vdW-DF-cx gives Li2Ba7Cd2P12O40 (P-1) an electron effective mass of 0.82 electron masses. LDA predicts that MgCd2HgSe4 (P3m1) (remark: doubtful: the gap is so narrow that the bands may be inverted) has an electron effective mass of 0.04 electron masses.